Calculated properties

According to r²SCAN, FeGa3 intermetallic in P42/mnm (-1.2% biaxial strain in the (001) plane) has a lattice strain perpendicular to the (001) planes of 1.191 %.
At the GGA-PBE level, gold tin antimonide (AuSn8Sb) in C222 shows a density of states within about 0.2 eV of the Fermi energy of 0.548 states/eV per atom.
At the DFT-LDA level, Pb4Sb2O in I4/mmm (remark: doubtful: it includes the strain energy of another functional's geometry) shows a formation energy of -0.28 eV atom⁻¹.
At the BLYP level, NbRu2Al in Fm-3m shows a calculated bandgap energy of 0.00 eV.